Calculated properties

| Crystal | Case | Method | Remark | Result |
|---|---|---|---|---|
| gaseous Ni(OAc) | name: (acetato)nickel | G0W0@ωB97X-D3(BJ)//ωB97X-D3(BJ) | not checked against measurements | binding energy of occupied level 19 (counted from the highest, with levels of like energy grouped) 29.6 eV; binding energy of occupied level 20 (counted from the highest, with levels of like energy grouped) 32.7 eV |
| gaseous RhCp(NCMe) | name: (acetonitrile)(cyclopentadienyl)rhodium | G0W0@ωB97X-D3(BJ)//ωB97X-D3(BJ) | not checked against measurements | binding energy of occupied level 19 (counted from the highest, with levels of like energy grouped) 23.4 eV; binding energy of occupied level 20 (counted from the highest, with levels of like energy grouped) 27.1 eV; binding energy of occupied level 21 (counted from the highest, with levels of like energy grouped) 27.5 eV |
| gaseous NiOBr | name: bromooxonickel | G0W0@ωB97X-D3(BJ)//ωB97X-D3(BJ) | not checked against measurements | binding energy of occupied level 19 (counted from the highest, with levels of like energy grouped) 28.3 eV; binding energy of occupied level 20 (counted from the highest, with levels of like energy grouped) 31.1 eV |
| gaseous CrOCl4 | name: tetrachlorooxochromium | G0W0@ωB97X-D3(BJ)//ωB97X-D3(BJ) | not checked against measurements; spin-contaminated | binding energy of occupied level 19 (counted from the highest, with levels of like energy grouped) 15.6 eV; binding energy of occupied level 20 (counted from the highest, with levels of like energy grouped) 15.6 eV; binding energy of occupied level 21 (counted from the highest, with levels of like energy grouped) 15.9 eV; binding energy of occupied level 22 (counted from the highest, with levels of like energy grouped) 15.9 eV; binding energy of occupied level 23 (counted from the highest, with levels of like energy grouped) 24.7 eV; binding energy of occupied level 24 (counted from the highest, with levels of like energy grouped) 25.0 eV |
| gaseous InMe(dmp) | name: (3-dimethylaminopropyl)(methyl)indium | G0W0@ωB97X-D3(BJ)//ωB97X-D3(BJ) | not checked against measurements | binding energy of occupied level 19 (counted from the highest, with levels of like energy grouped) 22.0 eV; binding energy of occupied level 20 (counted from the highest, with levels of like energy grouped) 22.6 eV; binding energy of occupied level 21 (counted from the highest, with levels of like energy grouped) 22.8 eV; binding energy of occupied level 22 (counted from the highest, with levels of like energy grouped) 23.5 eV; binding energy of occupied level 23 (counted from the highest, with levels of like energy grouped) 24.7 eV; binding energy of occupied level 24 (counted from the highest, with levels of like energy grouped) 29.3 eV |
| gaseous W(NtBu)(NMe2) | name: (tert-butylimido)(dimethylamido)tungsten | G0W0@ωB97X-D3(BJ)//ωB97X-D3(BJ) | not checked against measurements; a ground state's spin is unsure | binding energy of occupied level 19 (counted from the highest, with levels of like energy grouped) 15.0 eV; binding energy of occupied level 20 (counted from the highest, with levels of like energy grouped) 15.4 eV; binding energy of occupied level 21 (counted from the highest, with levels of like energy grouped) 15.7 eV; binding energy of occupied level 22 (counted from the highest, with levels of like energy grouped) 16.1 eV; binding energy of occupied level 23 (counted from the highest, with levels of like energy grouped) 17.4 eV; binding energy of occupied level 24 (counted from the highest, with levels of like energy grouped) 20.2 eV |
| gaseous InMe(NiPr2) | name: (diisopropylamido)(methyl)indium | G0W0@ωB97X-D3(BJ)//ωB97X-D3(BJ) | not checked against measurements | binding energy of occupied level 19 (counted from the highest, with levels of like energy grouped) 19.1 eV; binding energy of occupied level 20 (counted from the highest, with levels of like energy grouped) 21.5 eV; binding energy of occupied level 21 (counted from the highest, with levels of like energy grouped) 22.1 eV; binding energy of occupied level 22 (counted from the highest, with levels of like energy grouped) 22.5 eV; binding energy of occupied level 23 (counted from the highest, with levels of like energy grouped) 23.7 eV; binding energy of occupied level 24 (counted from the highest, with levels of like energy grouped) 23.8 eV |
| gaseous Mo(CO)4(SMe2) | name: tetracarbonyl(dimethyl sulfide)molybdenum | G0W0@ωB97X-D3(BJ)//ωB97X-D3(BJ) | not checked against measurements | binding energy of occupied level 19 (counted from the highest, with levels of like energy grouped) 18.3 eV; binding energy of occupied level 20 (counted from the highest, with levels of like energy grouped) 18.6 eV; binding energy of occupied level 21 (counted from the highest, with levels of like energy grouped) 20.6 eV; binding energy of occupied level 22 (counted from the highest, with levels of like energy grouped) 23.7 eV; binding energy of occupied level 23 (counted from the highest, with levels of like energy grouped) 26.0 eV; binding energy of occupied level 24 (counted from the highest, with levels of like energy grouped) 33.3 eV |